First-principles data

Compound; Space group; Case; Functional; Result
ordered Sn0.5Ge0.5O2; Cmmm, No. 65; -1.5% uniaxial deformation along [001]; rigid-ion Morse (force field); volume 10.6 Å³/atom
Tl2Zn3CrSe4; P-4m2, No. 115; -; DFT (r2SCAN); "density of states within about 0.2 eV of the Fermi level 0.316 states/eV per atom; spin polarisation near the Fermi level -33.19 %; largest spin moment on one atom 4.048 μB"